First-principles data

Task: estimate the derived from HSE06, and from the study of self-trapping (r2SCAN, with the carrier's self-interaction removed) result for LiWO$_{2}$(PO$_{4}$) (space group Pna2$_{1}$, No. 33).
Answer: calculated energy gap minus the level depth of the self-trapped hole polaron 2.92 eV

Q: What does derived from HSE06, and from the study of self-trapping (r2SCAN, with the carrier's self-interaction removed) give for Th(SeO$_{3}$)$_{2}$ (space group P2$_{1}$/c, No. 14)?
A: The calculated energy gap minus the level depth of the self-trapped hole polaron is 3.66 eV.

Task: estimate the derived from HSE06, and from the study of self-trapping (r2SCAN, with the carrier's self-interaction removed) result for NaBa3NbO6 (space group R-3c).
Answer: calculated energy gap minus the level depth of the self-trapped hole polaron 2.73 eV

Task: estimate the derived from HSE06, and from the study of self-trapping (r2SCAN, with the carrier's self-interaction removed) result for CaNH (space group I4mm, No. 107).
Answer: calculated energy gap minus the level depth of the self-trapped hole polaron 2.73 eV

Task: estimate the derived from HSE06, and from the study of self-trapping (r2SCAN+rVV10, with the carrier's self-interaction removed) result for cryolite-type Na$_{3}$ScCl$_{6}$.
Answer: calculated energy gap minus the level depth of the self-trapped hole polaron 2.93 eV

Task: estimate the derived from HSE06, and from the study of self-trapping (r2SCAN, with the carrier's self-interaction removed) result for MgAlH$_{5}$ (magnesium aluminum hydride) (space group C222$_{1}$, No. 20).
Answer: calculated energy gap minus the level depth of the self-trapped hole polaron 1.48 eV

Task: estimate the derived from HSE06, and from the study of self-trapping (r2SCAN, with the carrier's self-interaction removed) result for Sr$_{2}$As$_{2}$O$_{7}$ (space group P$\bar{1}$, No. 2).
Answer: calculated energy gap minus the level depth of the self-trapped hole polaron 3.13 eV

Task: estimate the derived from HSE06, and from the study of self-trapping (r2SCAN, with the carrier's self-interaction removed) result for K$_{2}$Zn(NH$_{2}$)$_{4}$ (space group P2$_{1}$/c, No. 14).
Answer: calculated energy gap minus the level depth of the self-trapped hole polaron 1.96 eV